DFT results

Compound	Space group	Theory	Electric field gradient (EFG) V<sub>zz</sub> at zinc nuclei [×10²¹ V/m²]	Asymmetry parameter η of the Zn EFG tensor	abs(C<sub>Q</sub>) for Zn [MHz]	max. NQR freq. (Zn) [MHz]	Electric field gradient (EFG) V<sub>zz</sub> at scandium nuclei [×10²¹ V/m²]	Asymmetry parameter η of the Sc EFG tensor
ZnScInS4	Imma	DFT-r2SCAN	-0.44	0.82	1.29	0.352	0.82	0.44